[r2SCAN+rVV10] Sm2OSe2 (space group P21/c): E_form = -2.81 eV atom⁻¹
[r2SCAN] Ca2Pd6P3 (space group P-62m): net magnetic moment μ = 0.00 μB per atom